- ordered Hg$_{0.25}$Cd$_{0.75}$Se [#215], temperature: 300: Boltzmann equation in PBEsol (remark: without scattering by electrons) directionally averaged lattice thermal conductivity κ$_l$ at 300 K from the phonon BTE with PBEsol force constants 2.05 W/(m·K), phonon thermal conductivity κ$_{ph}$ in the direction where it is lowest, from the Boltzmann equation with the PBEsol functional at 300 K 2.05 W/(m·K), ratio of highest to lowest directional lattice thermal conductivity at 300 K from the Boltzmann transport equation with PBEsol 1.00
- SrOs$_3$PtSb$_{12}$ [#148], temperature: 300: Boltzmann equation in PBEsol directionally averaged lattice thermal conductivity κ$_l$ at 300 K from the phonon BTE with PBEsol force constants 4.60 W/(m·K), phonon thermal conductivity κ$_{ph}$ in the direction where it is lowest, from the Boltzmann equation with the PBEsol functional at 300 K 4.39 W/(m·K), ratio of highest to lowest directional lattice thermal conductivity at 300 K from the Boltzmann transport equation with PBEsol 1.14, phonon ⟨Γ/ω⟩ at 300 K (PBEsol, BTE) 0.67 %, ratio of off-diagonal to total phonon thermal conductivity at 300 K in a PBEsol BTE calculation 3.45 %
- TlPbTa$_3$O$_7$(TeO$_3$)F$_2$ [#19], temperature: 300: Boltzmann equation in PBEsol directionally averaged lattice thermal conductivity κ$_l$ at 300 K from the phonon BTE with PBEsol force constants 0.68 W/(m·K), phonon thermal conductivity κ$_{ph}$ in the direction where it is lowest, from the Boltzmann equation with the PBEsol functional at 300 K 0.61 W/(m·K), ratio of highest to lowest directional lattice thermal conductivity at 300 K from the Boltzmann transport equation with PBEsol 1.20, phonon ⟨Γ/ω⟩ at 300 K (PBEsol, BTE) 5.51 %, ratio of off-diagonal to total phonon thermal conductivity at 300 K in a PBEsol BTE calculation 77.40 %
- ScAl(BO$_3$)$_2$ [#148], temperature: 300, grain: 20: Boltzmann equation in PBEsol directionally averaged lattice thermal conductivity κ$_l$ at 300 K from the phonon BTE with PBEsol force constants 18.81 W/(m·K), phonon thermal conductivity κ$_{ph}$ in the direction where it is lowest, from the Boltzmann equation with the PBEsol functional at 300 K 16.91 W/(m·K), ratio of highest to lowest directional lattice thermal conductivity at 300 K from the Boltzmann transport equation with PBEsol 1.17, phonon ⟨Γ/ω⟩ at 300 K (PBEsol, BTE) 0.90 %, ratio of off-diagonal to total phonon thermal conductivity at 300 K in a PBEsol BTE calculation 2.00 %, directionally averaged κ$_L$ at 300 K for 20 nm grains from the PBEsol phonon BTE 7.31 W/(m·K)